Simulation summary

monoclinic CdIn3GeN5 in P2_1, #4 by HSE06 → Nv*K* (electrons, HSE06) 0.9, smallest principal electron effective mass (HSE06) 0.12 m_0, maximum eigenvalue of the electron effective mass tensor at the HSE06 level 0.12 m_0, smallest HSE06 direct gap between the first and second conduction bands near the band edge 1.67 eV, assured Nv*K* for electrons (HSE06) 0.9, assured conduction-band density of states effective mass at the HSE06 level 0.11 m_0